gas-phase protolysis MnCp2 + N2H4 → Mn(NH2NH)Cp + CpH
functional: ωB97X-D3(BJ)
remark: a ground state's spin is unsure
Mn-C distance (reacting bond in the first reactant): 2.39 Å
Mn-C Mayer bond order (reacting bond in the first reactant): 1.41
Hirshfeld charge on the Mn in the first reactant: 0.37 e

ordered Hf0.5Zr0.5O2 [#7], zirconium-site vacancy, spin-polarized, total moment 0 μB at charge state 0 and 1 μB at charge state -1
functional: DFT (r2SCAN)
remark: the same atoms are lower as another defect; a lower electronic state was found; from an extrapolated curve; such values missed their lab check
relaxation energy (charge -1, from the geometry of charge 0): 3.99 eV

PF3* on Ni/Si-terminated NiSi(111)
functional: rev-vdW-DF2
zero-point energy change on adsorption: 0.05 eV
net Bader charge on the adsorbate: -0.03 e
work function change on adsorption (one adsorbate per 1.16 nm²): 0.03 eV
highest harmonic wavenumber of the adsorbate: 824 cm-1

bare (110) face of NiAl, N atom (bonded to 2 H and C, and to Al of the surface) of intact adsorbed MeNH2, coverage 1.08 × 10¹⁴ cm⁻²
functional: r²SCAN+rVV10
bond length N-H: 1.02 Å
bond length N-C: 1.48 Å
bond length N-Al (to the surface): 2.07 Å
height above the adsorbate-free surface's top heavy atom: 2.2 Å

amorphous In-Ga-Zn oxide (In:Ga:Zn = 10:1:1), H atom (neighbours In at 1.85 Å (which has 4 O), In at 2.08 Å (5 O); nearest O at 2.56 and 2.76 Å) at an O vacancy holding one H (charge +1; as H on metal; the missing O was bonded to 4 In; nearest metals In at 2.0 Å, In at 2.3 Å, In at 2.6 Å, In at 2.7 Å and Ga at 3.4 Å)
functional: LAK on r²SCAN geometries
remark: such values missed their lab check, which had only other elements; a learned potential made the glass
quadrupole coupling C_Q of ²H: 0.053 MHz
field-gradient asymmetry η: 0.17

wurtzite GaN, substitutional niobium on the gallium site
functional: DD-RSH-CAM
distance from the Nb atom to its nearest neighbour, N (charge +2): 1.93 Å
displacement of the Nb atom from the lattice site (charge +2): 0.04 Å
distance from the Nb atom to its nearest neighbour, N (charge +1): 1.96 Å
displacement of the Nb atom from the lattice site (charge +1): 0.10 Å
distance from the Nb atom to its nearest neighbour, N (charge 0): 2.03 Å
displacement of the Nb atom from the lattice site (charge 0): 0.16 Å

amorphous-phase Hf2Si2O5N2
functional: r²SCAN on r²SCAN+rVV10 cells
remark: a learned potential made the glass
static dielectric constant: 11.90
electronic dielectric constant: 3.76

amorphous SiO2 containing one OH for every six silicon atoms (simulated as Si36O75H6), one HF molecule, at the minimum-energy site of one simulation cell, centre 2.55 Å from the closest atom of the guest-free glass, closest contact H···O = 1.59 Å
functional: rev-vdW-DF2 on r²SCAN+rVV10 geometries
remark: not checked against measurements; the glass is a bond-switching model
solution energy (from the free gas, negative if bound): -0.55 eV

a regular Si-Si bond near the interface of SiO2 on Si0.75Ge0.25(001) strained to Si, 1.6 Å into the Si0.75Ge0.25 from interface 1, at a site bonded to 1 O + 3 Si, Fermi level at the VBM of Si0.75Ge0.25
functional: DFT (r2SCAN)
remark: one site in one model; not checked against measurements
formation energy from the neutral site as built (charge +2): 1.87 eV
formation energy from the neutral site as built (charge +1): 1.32 eV
formation energy from the neutral site as built (charge 0): 0.00 eV

GaN in the zinc blende structure with zinc occupying 4.17% of the cation sites and oxygen 4.17% of the anion sites, zero external stress, random alloy modelled by one Ga46Zn2N46O2 SQS
functional: DFT (r2SCAN)
remark: not checked against measurements
lattice constant a: 4.503 Å

amorphous Al2SiO5, one H2O molecule
functional: rev-vdW-DF2 on r²SCAN+rVV10 geometries
remark: not checked against measurements; a learned potential made the glass; for the intact gas, which may also react with the glass; in some cells a lower path may be missing, or one of the path's saddles is unconfirmed, so the barrier may be too low
barrier to permeation (highest point of the easiest path through the glass, relative to the free gas, median over 5 cells): 0.97 eV
barrier to diffusion (highest point of the easiest path through the glass, relative to the lowest site, median over 5 cells): 2.07 eV

the reaction Al(N(CH3)2)2(acac)* → Al(N(CH3)2)(acac)* + N(CH3)2* on Al/Sc-terminated Al3Sc(111), acac: acetylacetonate
functional: rev-vdW-DF2
Al-N distance in the transition state (breaking bond): 2.60 Å
magnitude of the transition state's imaginary frequency (rigid slab): 48 cm-1
net Bader charge on the adsorbate in the transition state: -0.94 e
zero-point correction to the forward barrier: 0.02 eV